First-principles data

gaseous CaI2, name: calcium diiodide
functional: ωB97M-V//ωB97X-D3(BJ)
Ca 4s component of the MO hosting the attached electron after geometry relaxation of the anion: 68 %
I 5p component of the MO hosting the attached electron after geometry relaxation of the anion: 7 %
proportion of the additional electron's orbital in the relaxed negative ion not described by the free atoms' occupied shells: 22 %
root-mean-square orbital radius r$_{rms}$ of the excess electron (relaxed anion): 2.7 Å